{"formula": "wurtzite zinc monoxide", "case": "(Si_Zn + Ag_Zn) complex, charge +2, spin 1/2, about C1 symmetry, nucleus: Zn with 4 O at 1.94 to 2.13 Å, 3.39 Å from the atom with the most spin", "xc": "PBEsol on HSE06 geometries", "remark": "the isotropic part lacks core polarization", "isotropic ⁶⁷Zn hyperfine coupling a [MHz]": -6.09, "axial ⁶⁷Zn hyperfine coupling b (A∥ = a + 2b) [MHz]": -1.37}
{"formula": "wurtzite AlN", "sg": "P63mc", "case": "Si on Al's site next to Zn on Al's site, charge +1, spin 1/2, about C1 symmetry, nucleus: Zn with 4 N at 1.95 to 2.22 Å, part of the defect, 2.22 Å from the atom with the most spin", "xc": "PBEsol on HSE06 geometries", "remark": "the isotropic part lacks core polarization", "isotropic ⁶⁷Zn hyperfine coupling a [MHz]": -16.3, "axial ⁶⁷Zn hyperfine coupling b (A∥ = a + 2b) [MHz]": 8.05}